crystal  space group  case  method  remark  result  experiment
AsSe  P21/c, monoclinic  -1% uniaxial strain parallel to [010]  r2SCAN+D3(BJ)  -  mean electron mass 0.61 m_e  -
InSe  C2/m, monoclinic  -  HSE06+D3  -  mean electron mass 0.24 m_e  InSe (phase not stated): electron mass = 0.143 m_e
In5GaSe6  Cm  -  DFT (LDA)  doubtful: it includes the strain energy of another functional's geometry  energy of formation -0.5 eV/atom  -
Hf5Os4Co  P4/mmm, tetragonal  biaxial ε_∥ = -3%, (001) plane  DFT-HSE06  -  theoretical band gap 0.0 eV  -
CaMnF6  R-3, rhombohedral  -  PBEsol+U  -  net moment 0.4 μB/atom  -
NbPt2Al3  P4/mmm, tetragonal  -  DFT (LDA)  -  density of states within about 0.2 eV of the Fermi level 0.426 states/eV per atom  -
Mn2Co21B6  Fm-3m, cubic  biaxial ε_∥ = +0.75%, (001) plane  DFT-PBEsol  -  density of states within about 0.4 eV of the Fermi level 1.226 states/eV per atom; spin polarisation near the Fermi level -21.48 %; largest spin moment on one atom 2.402 μB; energy relative to the unstrained cell 1.340 meV/atom; mean in-plane stress, positive in tension 2.955 GPa  -
VPtSe2Te2  P3m1, trigonal  -  PBEsol+DMFT  -  largest lasting moment of a d shell in the paramagnet 1.746 μB; largest instantaneous moment of a d shell 2.375 μB; mass enhancement of the quasiparticles 2.936  -
LiSe  P63/mmc, hexagonal  -  MS1  -  volume 20 Å³/atom  -
Ba2FeNbO6  Fm-3m, cubic  -  DFT-r2SCAN  -  volume 13 Å³/atom  -
InAlP2  P-4m2, tetragonal  +1% uniaxial strain parallel to [001]  GFN1-xTB (tight binding)  -  energy relative to the unstrained cell 0.379 meV/atom; uniaxial stress, positive in tension 0.511 GPa  -
Pb5Sn2Te7  Immm, orthorhombic  -  DFT (LDA)  doubtful: it includes the strain energy of another functional's geometry  energy of formation -0.4 eV/atom  -
Ba5SnS6  C2/m, monoclinic  (100) biaxial strain, ε_∥ = +3%, ε_⊥ = 0  DFT-PBEsol  -  mean in-plane stress, positive in tension 2.865 GPa  -
Pb2SnS2Te  P-3m1, trigonal  -  PET-OMAD-S (machine-learned potential)  -  volume 27 Å³/atom  -
Cd3HfRh8  P3m1  -  BEEF-vdW  -  density of states within about 0.4 eV of the Fermi level 0.861 states/eV per atom  -
SmMn2Sn2  I4/mmm, tetragonal  -  HISS  not the ground state  theoretical band gap 0.0 eV  -